Calculated properties

Ac3Os4Ge13 (116) surface in I-4m2; r²SCAN; work function 3.97 eV
NiAs-type NiTe (10-11) surface in P63/mmc; r²SCAN; work function 4.71 eV
LaB2C (0001) surface in R-3m; r²SCAN; work function 2.28 eV
YbSc4O6 in Cmcm, (130) surface; PBEsol; work function 2.20 eV